Sn2Ge5C [Cmm2], +1.6% biaxial strain in the (100) plane, other dimensions held by HSE06 => calculated band gap 0.00 eV
cubic Mo1 Ru1 [Pm-3m], lattice fixed to that of VRu by r²SCAN => calculated band gap 0.00 eV; vs measured: unstrained Mo0.5Ru0.5 (alloy): band gap 0 eV (a metal, no gap)